{"compound": "gaseous HfEt(NMe2)", "system": "name: (dimethylamido)(ethyl)hafnium", "method": "G0W0@ωB97X-D3(BJ)//ωB97X-D3(BJ)", "remark": "not checked against measurements; the spin-orbit correction may lower a closed shell slightly too much", "binding energy of occupied level 13 counted down from the HOMO, degenerate levels counted once [eV]": 19.6, "binding energy of occupied level 14 counted down from the HOMO, degenerate levels counted once [eV]": 20.1, "binding energy of occupied level 15 counted down from the HOMO, degenerate levels counted once [eV]": 23.0, "binding energy of occupied level 16 counted down from the HOMO, degenerate levels counted once [eV]": 23.5, "binding energy of occupied level 17 counted down from the HOMO, degenerate levels counted once [eV]": 27.3}
{"compound": "a 3-atom Re cluster on hydroxylated monoclinic HfO2(-111), with 2.3 terminal OH and 2.3 bridging OH per nm²", "system": "lowest form found, including any reaction with the surface", "method": "r2SCAN+rVV10", "remark": "this method missed its lab check; it reacts with the surface, and a lower structure may well be missing", "energy per metal atom referenced to the bulk phase of the metal [eV]": 3.37, "Eb = (E_slab + n E_atom − E_cluster/slab)/n [eV]": 4.59}
{"compound": "bare (110)-oriented tungsten surface", "system": "C atom (in C8H10O2Ru; bonded to 2 H, C and Ru; one of 2 alike) of the adsorbed product of the step Ru(dmbd)(CO)3 → Ru(dmbd)(CO)2* + CO* (dmbd = 2,3-dimethylbutadiene), θ = 0.88 nm⁻²", "method": "r2SCAN on r2SCAN+rVV10 geometries", "remark": "the product may have lower forms", "C Bader charge (ground state) [e]": -0.14, "spread of initial-state C 1s binding-energy shifts over like sites (maximum minus minimum) [eV]": 0.09}
{"compound": "reaction Ir(EtCp)(cod)* → Ir(cod)* + (EtCp)* on Ir(211) precovered with 7.7 CO per nm²", "system": "1.82 nm² cell, cod: 1,5-cyclooctadiene", "method": "RPBE//rev-vdW-DF2", "remark": "the clean surface was searched harder than the layer; DFT didn't follow the whole path; it binds differently on the clean surface", "transition-state destabilisation relative to the clean surface, both energies referenced to the gas (positive = less stable) [eV]": 2.65}
{"compound": "alpha-alumina", "space_group": "R-3c", "system": "tellurium replacing oxygen, spin-polarized, total moment 1 μB at charge state +1 and 0 μB at charge state 0", "method": "HSE", "remark": "such values missed their lab check", "luminescence band width at 0 K for capture of an electron by the defect with charge +1 [eV]": 0.66, "FWHM at 0 K of the luminescence from hole capture by a centre of charge 0 [eV]": 0.62}
{"compound": "In-Zn-O in the amorphous phase (In:Zn at. ratio 1:1)", "system": "O atom (neighbours Zn at 1.98 Å (which has 4 O), Zn at 2.00 Å (4 O), In at 2.10 Å (4 O), In at 2.39 Å (6 O)), pristine structure from quench run 6, 1 eV line broadening, absolute energy scale set by the measured peak of ZnO", "method": "r2SCAN with a full core hole", "remark": "not checked against measurements; a learned potential made the glass", "O K-edge σ_abs at peak 1 of 4 [Mb]": 1.10, "O K-edge absorption cross section at the 2nd of 4 peaks [Mb]": 0.93, "O K-edge XAS peak height (absolute cross section, 3rd of 4 peaks) [Mb]": 0.56, "cross section at the 4th of 4 maxima in the O K-edge XANES [Mb]": 0.49}
{"compound": "the reaction NH3* → NH2* + H* on Ru/Si-terminated CsCl-type RuSi(110) precovered with 6.2 N per nm²", "system": "0.97 nm² cell", "method": "harmonic transition-state theory on rev-vdW-DF2", "remark": "this method missed its lab check on clean surfaces' barriers; the surface itself rearranges; an adsorbed state may be short-lived", "base-10 logarithm of the per-site reverse rate constant in s⁻¹ at 300 °C and unit coverages": 6.6}
{"compound": "wurtzite AlN", "space_group": "P63mc", "system": "Re on Al's site, charge -1, spin 5/2, about C3v symmetry, nucleus: Al with 4 N at 1.85 to 1.90 Å, 3.22 Å from the atom with the most spin, mean of 3 alike", "method": "HSE", "remark": "the isotropic part lacks core polarization", "smallest-magnitude principal value of the ²⁷Al hyperfine tensor [MHz]": 5.00, "intermediate-magnitude principal component of A(²⁷Al) [MHz]": 5.60, "aluminum-27 A-tensor principal value with the largest magnitude [MHz]": 7.04}
{"compound": "vacuum-separated Hf0.5Zr0.5O2 (010) slab containing 5 cation planes and constructed from the antipolar orthorhombic structure (space group Pbca)", "system": "indexing cell: 10.0 × 5.2 × 5.1 Å, cation order: alternating Hf/Zr planes, adsorbates: none", "method": "LDA on r2SCAN+rVV10 geometries", "remark": "not checked against measurements; it may have no barrier to the lower form; only metastable", "specific surface energy (mean of both faces) [J/m²]": 1.93, "energy above the bulk monoclinic (P21/c) polymorph [meV per cation]": 637.9, "magnitude of the vacuum potential step across the slab [eV]": 0.80}
{"compound": "aqueous cleavage of the Si-O bond of Si(OSi(OH)3)(OH)2-OSi(OH)3 (a cluster model of SiO2) by water (helped by H3PO4)", "system": "extra explicit waters: 3, etchant: 1 M, mechanism: associative", "method": "ωB97M-V/SMD//B3LYP-D4", "remark": "this method missed its lab check; the change with temperature is unreliable", "ΔG‡ at 80 °C (maximum rise in G from the reactants or any prior minimum) [kJ mol⁻¹]": 93.5, "per-bond log10 TST rate (rate in s⁻¹) for 1 M etchant at T = 80 °C": -1.0, "ΔG‡ at 160 °C (maximum rise in G from the reactants or any prior minimum) [kJ mol⁻¹]": 114.9, "per-bond log10 TST rate (rate in s⁻¹) for 1 M etchant at T = 160 °C": -0.9}
{"compound": "amorphous In2O3", "system": "In atom (bonded to 5 O at 2.09 to 2.16 Å), defect-free, quenched sample 7", "method": "r2SCAN with semicore states", "remark": "such values missed their lab check, which had only other elements; a learned potential made the glass", "¹¹⁵In C_Q [MHz]": 329}
{"compound": "In-Zn-O in the amorphous phase (In:Zn at. ratio 2:1)", "system": "In atom (bonded to 5 O; to 6 O without the defect; 2.35 Å from the defect) at an O vacancy (charge +2; the missing O was bonded to 4 In; nearest metals In at 2.3 Å, In at 2.4 Å, In at 2.5 Å, In at 2.8 Å and Zn at 3.4 Å)", "method": "LAK on r2SCAN geometries", "remark": "such values missed their lab check, which had only other elements; a learned potential made the glass", "¹¹⁵In C_Q [MHz]": -202}
{"compound": "amorphous Si4O5N2", "system": "reaction Si-O + H2 → Si-H + H-O of one molecule with one Si-O bond, at one 1.62 Å bond picked as typical, with the attacked Si bonded to 3 O and 1 N, and the leaving O to 2 Si at an angle of 124° to the bond", "method": "rev-vdW-DF2 on r2SCAN+rVV10 geometries", "remark": "barely checked against measurements; a learned potential made the glass; probably about 0.2 eV too low, to judge by coupled cluster on molecules; the attacked bond doesn't fully break", "transition-state energy relative to the gas-phase molecule and pristine glass [eV]": 2.46, "activation barrier ΔE‡ referenced to the molecule's most stable precursor state at the bond [eV]": 2.51}
{"compound": "O-vacancy center plus extra Cl in the near-interface region of the Si4O5N2/Si(001) structure", "system": "depth in a-Si4O5N2 = 0.3 Å, relative to interface 1", "method": "HISS", "remark": "one site in one model; its depth differs with its charge; the same calculation in HSE06 missed its lab check", "defect level (+1/0) above EV of silicon [eV]": 0.68}
{"compound": "gas-phase oxygen atom transfer (OAT) reaction of RuCl4 with N2O forming RuOCl4 and N2", "method": "r2SCAN-D4//ωB97X-D3(BJ)", "remark": "the same calculation in ωB97M-V missed its lab check on transition metals' reaction enthalpies; a ground state's spin is unsure", "enthalpy of reaction at 298 K [kJ mol⁻¹]": -141.1}
{"compound": "4H-silicon carbide", "system": "vanadium replacing silicon paired with phosphorus replacing silicon, lowest formation energy configuration for each q", "method": "r²SCAN", "remark": "not checked against measurements", "algebraically smallest eigenvalue of Pij, the elastic dipole tensor, in the 0 charge state (positive if the crystal expands) [eV]": 1.4, "intermediate eigenvalue of the elastic dipole tensor in charge state 0 (positive for lattice expansion) [eV]": 4.8, "elastic dipole tensor, max. principal value (q = 0, > 0 for expansion) [eV]": 7.5}